According to r2SCAN+rVV10, Im-3m Cr(110) on Pm-3m VTc(110), fit 4 has a work of separation of 5.32 J/m², a shortest distance across of 2.57 Å and a contact potential of -0.158 eV.
According to r2SCAN+rVV10, FeNi(100) deposited on FeCo(110) has a work of separation of 4.41 J/m², a shortest distance across of 2.30 Å and a contact potential of -0.516 eV.
At the r2SCAN+rVV10 level, Ti(10-11) deposited on ErMg(110) shows a work of separation of 2.87 J/m², a shortest distance across of 2.90 Å and a contact potential of 0.113 eV.
At the r2SCAN+rVV10 level, RuAs2(101) deposited on LaOCl(001) shows a work of separation of 0.374 J/m², a shortest distance across of 2.59 Å and an interface dipole of 0.536 eV.
According to r2SCAN+rVV10, the Au(001)–SrF2(111) interface (remark: this method failed a lab check: a work of adhesion's change between two substrates) has a work of separation of 0.450 J/m², a work of adhesion (at most twice the metal's surface energy) of 0.447 J/m² and a contact angle of 133 degrees.
At the r2SCAN+rVV10 level, Im-3m Na(110) on P-6m2 ZrTe(10-10) shows a work of separation of 0.710 J/m², a shortest distance across of 3.04 Å and a contact potential of -1.64 eV.
According to r2SCAN+rVV10, F-43m CuBr(110) on P42/mnm SnO2(100) has a work of separation of 0.439 J/m², a shortest distance across of 1.94 Å and an interface dipole of -1.16 eV.
At the r2SCAN+rVV10 level, BiOCl(001) deposited on BiOI(001) shows a work of separation of 0.335 J/m², a shortest distance across of 3.84 Å and an interface dipole of 0.335 eV.
According to r2SCAN+rVV10, Pt(100) deposited on BaO(100) (remark: this method failed a lab check: work of separation) has a work of separation of 1.37 J/m².
At the r2SCAN+rVV10 level, Fm-3m Pt(111) on Fd-3m LaRu2(111) shows a work of separation of 3.64 J/m², a shortest distance across of 2.66 Å and a contact potential of 2.90 eV.
At the r2SCAN+rVV10 level, P21/m PbTi3O7(100) on P31c Si3N4(10-10) shows a work of separation of 2.23 J/m², a shortest distance across of 1.64 Å and an interface dipole of -1.29 eV.
At the r2SCAN+rVV10 level, P-6m2 TaN(11-20) on P63/mcm Ti5Si3(0001), fit 3 shows a work of separation of 4.19 J/m², a shortest distance across of 1.92 Å and a contact potential of 1.74 eV.